Simulation summary

compound  case  theory  remark  segregation energy from a substitutional site in bulk Cu (negative if bound) [eV]
solute Ar atom at the [001] symmetric tilt CSL boundary Σ17(410) in fcc Cu  substitutional at the most compressed Cu site, one solute per 0.79 nm²  DFT-r2SCAN  this method missed its lab check  -0.16